Crystal & Space group & System & Method & Remark & Result \\
\hline
MoReS4 & C2/m & - & DFT (LDA) & doubtful: it includes the strain energy of another functional's geometry & formation enthalpy -0.9 eV/atom \\
TaW$_{2}$Mo$_{2}$ (1 0 0) surface & C2/m & 6.5 Å thick & EAM (force field) & - & surface formation energy 2.9 J m⁻² \\
Sr$_{2}$AgO$_{4}$ (0 0 1) surface & I4/mmm & 6.2 Å thick & AM05 & doubtful & density of states N(E) averaged over approximately E$_{F}$ ± 0.2 eV 0.229 states/eV per atom \\
rocksalt YN & - & neutral nitrogen-site vacancy (VN), supercell size: 32 atoms, chemical potential limit: Y-rich & DFT-PBE & - & formation enthalpy -0.2 eV \\
BaSrO2 & R-3m & (11-20) surface, 9.6 Å film & DFT (r2SCAN) & - & theoretical E$_{g}$ (direct) 1.923 eV \\
Ba$_{2}$FeNbO$_{6}$ & P4/mmm & - & MACE-MPA-0 (machine-learned potential) & not the ground state & second-order elastic constant C$_{44}$ 82.03 GPa; ν$_{VRH}$ 0.264 \\
Ti4NbRu5 & P4/m & Mo substituting for Ti, 1 in 12 & DFT-PBEsol & - & substitution energy E$_{sub}$ 2.3 eV \\
Zr4Si5Ge3 & Cm & - & MACE-MPA-0 (machine-learned potential) & - & shear sound speed (polycrystalline) 4.202 km s⁻¹; elastic Debye temperature θ$_{D}$ 534.5 K \\
MgNi2O4 & I41/a & - & DFT-PBEsol & - & density of states N(E) averaged over approximately E$_{F}$ ± 0.4 eV 0.356 states/eV per atom; spin polarisation of the electronic states near the Fermi level 75.43 %; max. atomic spin moment m$_{s}$ 0.722 Bohr magnetons \\
CaCdGeP$_{2}$ (11$\bar{2}$0) surface & P6$_{3}$mc & 5.9 Å thick & DFT-PBEsol & - & ionization energy 4.7 eV \\
BiSb & R3m & - & PET-OMAD-S (machine-learned potential) & - & volume per atom 32 A^3/atom \\
Mg$_{3}$Al$_{2}$Si$_{3}$N$_{8}$ & Pm & - & DFT-PBEsol & - & mean bond length at the Mg site for 4-fold coordination 2.029 Å \\